DFT results

Within G0W0@r2SCAN, LuTaO4 (space group P2/c, No. 13) is found to have a calculated excess of the least direct gap over the band gap by G0W0, before the exciton of 0.18 eV.
Within r²SCAN, a neutral iron monovacancy in FeAl5 (space group I4/mcm, No. 140) (Fe-rich limit) is found to have a formation energy of 1.82 eV.
Within r²SCAN, IrCuGa2 (space group Fm-3m) is found to have a formation energy of -0.21 eV per atom.
Within RPBE, delta′-Ti2N (space group I41/amd, No. 141) is found to have an adsorption energy of H by RPBE of -0.661 eV.
Experimentally, Bi2Ti4O11 (C2/c) has an optical gap of 3.24 eV (monoclinic, powder, UV-Vis diffuse reflectance). Bi2Ti4O11 (space group C2/c, No. 15) was studied in HSE06, where its calculated band gap equals 3.65 eV.
Within r²SCAN, Co4GaSe8 (space group F-43m, No. 216) is found to have a formation energy of -0.38 eV per atom.
Cu24P7NSe16S16 (space group Cm) was studied in r2SCANh, where its calculated band gap with spin-orbit coupling equals 0.73 eV, its density equals 4.96 g/cm³ and its energy above competing phases equals 79 meV/atom.
Within r²SCAN, the (201) Nd4Cu2O7 surface (space group C2/m, No. 12) (different surface termination) (remark: may be polar) is found to have a surface energy of 1.21 J/m².
the (110) MnFeCo2 surface (space group Fm-3m, No. 225) (slab: large) was studied in r²SCAN, where its adsorption energy of O by r2SCAN equals -1.021 eV.
the (10-10) LuCo3CuB surface (space group P6/mmm, No. 191) (slab: large) was studied in r²SCAN, where its adsorption energy of S by r2SCAN equals -3.65 eV.
Within r²SCAN, Y4MgGa12 (space group Im-3m, No. 229) is found to have a bulk modulus of 75 GPa.
Within revTPSS, Dy2Co2Ga (space group Immm, No. 71) (remark: 4f moments left out; the magnetic order is undecided) is found to have a largest atomic moment of 0.49 μB, a magnetisation of 0.00 T, a size of the spin polarisation at Fermi level of 0.00 % and a lead of parallel spins over the best other order of -5 meV per magnetic atom.
PtAgBi2 (space group P-3m1, No. 164) was studied in r²SCAN, where its density equals 12.16 g/cm³, its energy above competing phases equals 59 meV/atom and its states at Fermi level equals 0.34 per eV per atom.
Within B3LYP, Zn16O15Te (space group Cm, No. 8) is found to have a density of 5.64 g/cm³ and an energy above competing phases of 82 meV/atom.
Within r2SCAN+U, inverse spinel NiAl2O4 (space group Imma, No. 74) is found to have a calculated least direct gap of 2.99 eV.
The (10-2) surface of Sr2MgUO6 (space group P21/c) was studied in r²SCAN (remark: perhaps lowered by a distortion), where its surface energy equals 1.15 J/m².
Within r²SCAN, a chlorine interstitial in half-Heusler NiZnSb is found to have a volume that one added Cl atom takes up of 27.2 Å³ and a change of the cell's net moment with one Cl atom added of 0.00 μB.
the (101) GdPdAl surface (space group Pnma, No. 62) was studied in r²SCAN, where its surface energy equals 1.17 J/m².
rock-salt MgS was studied in HSE06, where its calculated least direct gap equals 4.89 eV.
HgZn3Te4 (space group Pmn21) was studied in DD-RSH-CAM with spin-orbit coupling, where its calculated band gap equals 1.68 eV.
Tb(SO3)Cl (space group Pnma) was studied in HSE06 (remark: 4f levels left out), where its calculated band gap equals 6.30 eV.
The (100) surface of Zr4PTe5 (space group C2/m) was studied in r²SCAN, where its adsorption energy of whole CH4 in r2SCAN equals -0.11 eV.
Within r²SCAN, a (001) slab of Bi16O16(SO3)7(SeO3) (space group P1, No. 1) is found to have a surface energy of 0.45 J/m².
Mg7NiO8 (space group Fm-3m, No. 225) was studied in r²SCAN, where its bulk modulus equals 173 GPa.